- ZrNbTi2Si4 (space group Pmmm): optB88-vdW DOS near EF (about ±0.2 eV) 0.556 states/eV per atom
- Ba2Li6In (space group P-3m1), -1.5% uniaxial strain along [0001]: GGA-PBEsol (remark: doubtful: the k-mesh, or the interpolation on it, may be too coarse) DOS near EF (about ±0.2 eV) 0.647 states/eV per atom, E(ε) − E(0) 0.341 meV per atom, uniaxial stress (+ tensile, − compressive) -0.123 GPa